Simulation summary

1. 4H-SiC (P63mc) with P on 1.56% of the Si sites (7.6×10²⁰ cm⁻³), periodic array of neutral dopants, site beside 4 C (quasi-cubic), at the undoped r2SCAN lattice, site symmetry 3m, no spin-orbit coupling: HSE06 on r²SCAN geometries (remark: not checked against measurements; another form is close in energy, and other methods may prefer it) dopant scattering strength for electrons 0.00 eV from the band edge at scattering vector 1.18 Å⁻¹, as rms matrix element times cell volume 22 eV Å³